Simulation summary

ωB97X-D3(BJ) gives the transition state of the gas-phase oxidative addition Ir(EtCp) + NH3 → IrH(EtCp)(NH2) (singlet pathway) a N-H distance (breaking bond) of 1.29 Å, a bond order (Mayer) of the N–H bond undergoing cleavage of 0.47, a r(Ir–N) for the bond being formed of 2.02 Å, a BO_Mayer(Ir–N) of the forming bond of 0.65, a r(Ir–H) for the bond being formed of 1.71 Å and a BO_Mayer(Ir–H) of the forming bond of 0.54.

ωB97X-D3(BJ) gives RhCl(PF3)2 + NH3 → RhH(NH2)Cl(PF3)2 (gas phase, oxidative addition) a d(N–H) of the broken bond in the product of 2.94 Å, a residual N···H Mayer bond order in the product after cleavage of that bond of 0.05, a distance between the newly bonded Rh and N atoms in the product of 1.93 Å, a Mayer bond index for the Rh-N bond formed in the product of 1.02, a distance between the newly bonded Rh and H atoms in the product of 1.52 Å and a Mayer bond index for the Rh-H bond formed in the product of 0.89.

ωB97X-D3(BJ) gives the gas-phase oxidative addition Ir(Me-amd)(CO) + NH3 → IrH(Me-amd)(NH2)(CO) (Me-amd: N,N'-dimethylacetamidinate) a d(N–H) of the broken bond in the product of 3.08 Å, a residual N···H Mayer bond order in the product after cleavage of that bond of 0.04, a distance between the newly bonded Ir and N atoms in the product of 1.95 Å, a Mayer bond index for the Ir-N bond formed in the product of 1.06, a distance between the newly bonded Ir and H atoms in the product of 1.55 Å and a Mayer bond index for the Ir-H bond formed in the product of 0.94.

ωB97X-D3(BJ) gives the gas-phase oxidative-addition TS for MoBr4 + NH3 → MoH(NH2)Br4 (singlet pathway) a N-H distance (breaking bond) of 1.45 Å, a bond order (Mayer) of the N–H bond undergoing cleavage of 0.29, a r(Mo–N) for the bond being formed of 1.98 Å, a BO_Mayer(Mo–N) of the forming bond of 0.99, a r(Mo–H) for the bond being formed of 1.65 Å and a BO_Mayer(Mo–H) of the forming bond of 0.59.

ωB97X-D3(BJ) gives the reactant complex of the gas-phase oxidative addition RhCp + NH3 → RhH(NH2)Cp (triplet) a distance between the N and H atoms whose bond is broken in the reaction of 1.01 Å, a MBO(N–H) for the bond broken during the reaction of 0.98, a distance between the Rh and N atoms that become bonded in the reaction of 2.20 Å, a MBO of the Rh–N bond that forms in the reaction of 0.34, a distance between the Rh and H atoms that become bonded in the reaction of 2.70 Å and a MBO of the Rh–H bond that forms in the reaction of 0.00.

ωB97X-D3(BJ) gives the gas-phase oxidative addition Ru(CH3)Cp(CO) + NH3 → RuH(CH3)(NH2)Cp(CO) (remark: a species has a lower, rearranged form) a d(N–H) of the broken bond in the product of 3.34 Å, a residual N···H Mayer bond order in the product after cleavage of that bond of 0.00, a distance between the newly bonded Ru and N atoms in the product of 2.07 Å, a Mayer bond index for the Ru-N bond formed in the product of 0.88, a distance between the newly bonded Ru and H atoms in the product of 1.56 Å and a Mayer bond index for the Ru-H bond formed in the product of 0.77.